Computed values

second saddle point along the reaction path for Si–N bond rupture by HF in water-solvated SiF<sub>3</sub>-NHBH<sub>2</sub> (cluster model for SiBN), 3 further explicit waters, etchant at 1 mol/L, associative path; at this point: 2 H transfers by ωB97M-V/SMD//B3LYP-D4 → Si–N(leaving group) Wiberg bond index 0.55, charge of the central Si in Knizia's intrinsic atomic orbital scheme 2.05 e, q<sub>IAO</sub>(leaving N) -0.91 e
the aqueous cleavage of the Si-N bond of SiF3-N(SiH3)2 (a cluster model of silicon nitride) by OH⁻, no further explicit waters, etchant at 1 mol/L, associative path by ωB97M-V/SMD//B3LYP-D4 (remark: this method missed its lab check; no saddle was found, so a constrained structure stands in for it; with so few waters the separated reactants lie too high, so the etchant seems too reactive) → electronic energy of the first transition state (Si-O bond formation) relative to the separated reactants -9.1 kJ/mol